DFT results

rock salt AlN with Be on 18.8% of the cation sites and compensating vacancies on 6.25% of the N sites, stress-free, one quasi-random Al39Be9N45 cell by HSE06 on r2SCAN+rVV10 geometries (remark: this method missed its lab check) → theoretical band gap (counting any defect levels) 3.4 eV
HfZrO4 (Pc), W on Hf's site next to interstitial H, net spin 1 μB at charge +2 and 2 μB at charge +1, in a metastable form at charge +2 by HISS (remark: the pair isn't bound at some charges; such values missed their lab check) → emission width at 0 K (electron capture at charge +2) 0.58 eV
amorphous ZrO$_{2}$ film on amorphous Al$_{2}$O$_{3}$, O atom (bonded to 3 Zr at 2.04 to 2.09 Å; 2.3 Å from the defect's centre; 4.2 Å into the amorphous ZrO2 from the interface) at interstitial H (charge -1; 2.0 Å into the amorphous ZrO2 from the interface) in a stack by HSE06 (remark: one small model of the interface) → intrinsic-atomic-orbital (IAO) charge of O (ground state) -0.75 e
amorphous SiOₓ with x = 1.75 (modelled as Si40O70), reaction Si-Si + HCl → Si-Cl + H-Si of one molecule with one Si-Si bond, at one 2.35 Å bond picked for a low transition state, with the attacked Si bonded to 3 O and 1 Si, and the leaving Si to 3 O and 1 Si at angles of 105°, 112° and 116° to the bond, in the product by r2SCAN+rVV10 (remark: the glass is a bond-switching model) → distance from the attacked Si to the leaving Si 3.95 Å, distance from the attacked Si to the molecule's Cl 2.02 Å, distance from the molecule's Cl to the transferred H 4.84 Å, distance from the leaving Si to the transferred H 1.46 Å
wurtzite AlN (P63mc), Ca on Al's site next to Ge on Al's site, in its lowest form at each charge by r2SCAN (remark: the pair may not be bound; not checked against measurements) → lowest principal value of the elastic dipole (positive if it expands the crystal) (charge -2, Fermi level at the valence band top) 21.1 eV, middle principal value of the elastic dipole (positive if it expands the crystal) (charge -2, Fermi level at the valence band top) 32.4 eV, highest principal value of the elastic dipole (positive if it expands the crystal) (charge -2, Fermi level at the valence band top) 34.0 eV
Hf$_{0.5}$Zr$_{0.5}$O$_{2}$ (Pca2₁), (011) film at +1% biaxial strain, one quasi-random Hf16Zr16O64 cell, uniform polarization reversal with the polar and spacer layers swapping roles by LDA (remark: the same calculation in r2SCAN+rVV10 missed its lab check; real films switch at far lower fields) → intrinsic coercive field from the path's steepest slope (forward) 14.4 MV/cm, intrinsic coercive field from the path's steepest slope (backward) 14.4 MV/cm
diffusion of the pair of substitutional S and a vacancy on Si sites along the coincidence interface of tetragonal MoSi2(110) with Ru(0001), matched at 7:19 surface cells, rotated by 4.2°, Ru strained by 1.6% and 1.3% by PBEsol (remark: the same calculation in r2SCAN missed its lab check; an idealized interface) → segregation energy from the same defect in bulk MoSi2 (negative if bound) -0.94 eV
α-cristobalite SiO2(101) with 4.9 single silanols per nm², band of the symmetric Ru-C stretch of CH bonded to two C and Ru (mixed with the skeletal bend at Ru bonded to seven C and O; one mode per cell) at the reacting site after the step O-H* + RuCpEt(CO)2 → O-Ru(C5H5)(CO)2* + C2H6, 1.6 nm² cell by PBEsol (remark: the product may have lower forms) → mean length of the stretching bonds 2.272 Å
nitrogen vacancy near the Si$_{2}$N$_{2}$O/Si(001) interface, 0.2 Å into the Si from interface 1, at a site bonded to 3 Si, Fermi level at the VBM of Si, against N2 molecules by r2SCAN (remark: one site in one model; the defect moves or rebonds away from this site; not checked against measurements) → formation energy (charge +1) 3.59 eV
gallium phosphide GaP, Ag$_{i}$ defect by r2SCAN → distance from the Ag atom to its nearest neighbour, P (charge +1) 2.45 Å, distance from the Ag atom to its nearest neighbour, P (charge -1) 2.30 Å
hexagonal La$_{2}$O$_{3}$(0001) hydroxylated to 10.0 OH groups/nm², surface O atom (bonded to H and 3 La; 0.2 Å below the adsorbate-free surface's top heavy atom) beside reacted SiHCl3 (split into Cl2HSi (on O) and Cl (on La)), coverage 0.83 per nm² by HSE06 ΔSCF on r2SCAN+rVV10 geometries (remark: its lab check passed, but had no case like this; one of several forms of this termination; the surface is metastable, as it has a lower form; the substrate's O line converged slowly; other products may be lower; a little less sure, as it converged slowly) → core-level O 1s binding-energy shift (relative to the substrate's own line) 1.99 eV
luzonite Ga$_{3}$AlAs$_{4}$, Mo$_{i}$ defect, an ordered alloy by r2SCAN → distance from the Mo atom to its nearest neighbour, Ga (charge +2) 2.59 Å, distance from the Mo atom to its nearest neighbour, Ga (charge +1) 2.59 Å, distance from the Mo atom to its nearest neighbour, Ga (charge 0) 2.54 Å